Computed values

Calculations on NiSi4Ta3 (space group Pm, monoclinic) with DFT-PBEsol yield an average of the 3 shortest interatomic distances from the Ni site of 2.246 Å. With DFT-PBE, we obtain for C4MoSi3 (space group P3m1, trigonal) a ΔE_f of -0.04 eV atom⁻¹. With DFT-PBE, we obtain for Co7Ge6Hf4 (space group Im-3m, cubic) (+0.75% biaxial strain in the (110) plane) (remark: doubtful) an average in-plane stress (σ_xx + σ_yy)/2 (tensile > 0) of 2.622 GPa. With DFT-PBE, we obtain for ordered Ge1.5Si1.5N4 (space group Imm2, orthorhombic) (-0.75% biaxial strain in the (001) plane) a calculated electronic band gap of 2.23 eV. With DFT-PBEsol, we obtain for AlGaO6Sc2 (space group P-6m2, hexagonal) (+1.2% uniaxial strain along [11-20]) a lattice constant c of 11.56 Å, a volumetric mass density of 4.391 g/cc, an average nearest-neighbour interatomic distance of 1.936 Å, a shortest Al nearest-neighbour distance of 1.853 Å, a maximum first-shell Al–neighbour separation r_max of 1.889 Å and an average Poisson strain of -0.404 %. With DFT-PBE, we obtain for B2Ni6Sn5 (space group P-62m, hexagonal) a cell length a of 6.455 Å and a lattice constant c of 5.385 Å. With DFT-PBE, we obtain for a nanosheet of GST124 an average nearest-neighbour interatomic distance of 2.984 Å, a vertical height h between the lowest and highest atoms of 11.14 Å, a cell length a of 4.259 Å and an average of the 6 shortest interatomic distances from the Sb site of 3.096 Å. With DFT-PBE, we obtain for AlAsGaN (space group P3m1, trigonal) (-1.5% uniaxial strain along [0001]) an average DOS within approximately ±0.2 eV of the Fermi level of 0.102 states/eV per atom, a strain energy of 2.165 meV/atom and a uniaxial stress (tension positive) of -2.756 GPa. With MACE-MPA-0 (machine-learned potential), we obtain for O6PbSnTi2 (space group P4/mmm, tetragonal) a B_0 of 181 GPa. With MACE-MPA-0 (machine-learned potential), we obtain for VMoN2 (space group P-3m1) a cell volume per atom of 9.5 Å³/atom. Calculations on Ga4SSe2Te (space group Cm, monoclinic) (+2.4% biaxial strain in the (001) plane, other dimensions held) with HSE06@PBE yield a calculated electronic band gap of 1.08 eV. Calculations on MoN3Nb2 (space group C2/m, monoclinic) with DFT-r2SCAN yield an average of the 6 shortest interatomic distances from the Mo site of 2.188 Å.